Q: What does DFT-PBEsol give for the point defect Si_Al in vanadium aluminum carbide MAX phase (1/8 substitution)?
A: The electronic density of states near the Fermi level (within about 0.4 eV) is 0.547 states/eV per atom.

Q: What does DFT-r2SCAN give for the point defect Nb_Ti in TiTaC (titanium tantalum carbide) (Imma) (1/8 substitution) (remark: doubtful: the average over energy may be far from the value at the Fermi level itself, and can even change the other way)?
A: The electronic density of states near the Fermi level (within about 0.4 eV) is 0.531 states/eV per atom.

Q: What does DFT-PBE give for orthorhombic CoTe2 (Pnnm) (remark: doubtful)?
A: The electronic density of states near the Fermi level (within about 0.4 eV) is 0.729 states/eV per atom.

Task: estimate the rSCAN result for the point defect Va_Ti⁰ in Ti2CN (R-3m) (supercell of 28 atoms).
Answer: electronic density of states near the Fermi level (within about 0.4 eV) 0.201 states/eV per atom